Computed values

RbBaSr3MgSbTe4 [P4/nmm] by Slack's formula on r2SCAN's elastic constants => lattice thermal conductivity at 300 K by Slack's formula 1.5 W/(m K)
B3 aluminum phosphide by Slack's formula on r2SCAN+rVV10's elastic constants => lattice thermal conductivity at 300 K by Slack's formula 37.3 W/(m K); vs experiment: thermal conductivity = 90 W/(m K) (zincblende, 298 K)
tetragonal bismuth arsenate (BiAsO4) [I4_1/amd, no. 141] by Slack's formula on r2SCAN's elastic constants => lattice thermal conductivity at 300 K by Slack's formula 1.4 W/(m K)
orthorhombic AlGePN4 [I2_12_12_1, no. 24] by Slack's formula on r2SCAN's elastic constants => lattice thermal conductivity at 300 K by Slack's formula 21.7 W/(m K)
orthorhombic magnesium ditelluride (MgTe2) [Pnnm, no. 58] by Slack's formula on r2SCAN's elastic constants => lattice thermal conductivity at 300 K by Slack's formula 2.8 W/(m K)
trigonal tungsten sulfoselenide (WSeS) [P-3m1, no. 164] by Slack's formula on r2SCAN+D4's elastic constants => lattice thermal conductivity at 300 K by Slack's formula 1.2 W/(m K)
monoclinic CsTl3Sn4S6 [P2_1, no. 4] by Slack's formula on r2SCAN+rVV10's elastic constants => lattice thermal conductivity at 300 K by Slack's formula 0.1 W/(m K)
orthorhombic CdAl2SiN4 [Pmn2_1, no. 31] by Slack's formula on r2SCAN+rVV10's elastic constants => lattice thermal conductivity at 300 K by Slack's formula 18.0 W/(m K)
tetragonal ZnGa2SnN4 [P-42m, no. 111] by Slack's formula on r2SCAN's elastic constants => lattice thermal conductivity at 300 K by Slack's formula 15.5 W/(m K)